Simulation summary

bare Cu(111), surface Cu atom (bonded to 9 Cu, and to O of the adsorbate; 0.2 Å above the adsorbate-free surface's top heavy atom) beside the adsorbed product of the step AlMe2(OiPr) → AlMe(OiPr)* + Me*, coverage 1.14 per nm² | r2SCAN ΔSCF on r2SCAN+rVV10 geometries (remark: its lab check passed, but had no case like this; the product may have lower forms) | binding energy of the Cu 2p3/2 photoemission line (zero at the Fermi level, calibrated using one measured line) 932.40 eV | Cu 2p3/2 core-level shift with respect to the substrate line -0.40 eV | initial-state component of the Cu 2p3/2 binding energy shift with respect to the substrate line -0.42 eV | relaxation contribution to the Cu 2p3/2 chemical shift with respect to the substrate peak 0.02 eV